Calculated properties

Ti solute atom at the [1-10]-axis Σ11 symmetric tilt CSL boundary on the (113) plane of fcc Rh, solute at its minimum-energy site, area per solute 0.84 nm² / r2SCAN meta-GGA / shortest Ti-Rh distance from the solute: 2.46 Å / net Bader charge of the Ti solute: 1.54 e / Voronoi volume V_V of solute Ti: 13.9 Å^3